| Compound | System | Functional | Net spin on all the C atoms [electrons] | Net spin on all the Si atoms [electrons] |
|---|---|---|---|---|
| 4H-SiC | carbon–silicon divacancy, 4H crystal, complex on hexagonal (h) carbon and cubic (k) silicon sites, Q = -3, electron spin 1/2, roughly Cs geometry | HSE06 | 0.26 | 0.74 |